DFT results

Within r2SCAN+rVV10, GaCl3 adsorbed on hydroxylated wurtzite ZnO(0001), with 5.6 bridging OH per nm² (coverage 0.92 per nm², intact) (remark: partly dissociated, with a bond stretched by over 18%; the slab has an unscreened polarization field; at best metastable, as a reacted form is lower in r2SCAN+rVV10; a bond of the surface opens) is found to have a d$_{min}$(Cl_ads-Zn_surf) of 2.31 Å, a d$_{min}$(Ga_ads-O_surf) of 1.88 Å and a maximum change in Ga–Cl bond length upon adsorption of 0.441 Å.
A C atom (bonded to O and Mo, and to 3 Mo of the surface) of intact adsorbed Mo(CO)6 on p(2×1)-O/Mo(110) (0.5 ML, threefold hollow) (surface concentration Γ = 0.89 nm⁻²) was studied in r2SCAN+rVV10 (remark: at best metastable, as a reacted form is lower), where its d_C-O equals 1.29 Å, its d_C-Mo equals 2.31 Å, its minimum C–Mo bond distance to the substrate equals 2.02 Å, its d$_{max}$(C–Mo) to the surface equals 2.44 Å and its perpendicular height above the outermost heavy atom of the adsorbate-free substrate equals 0.5 Å.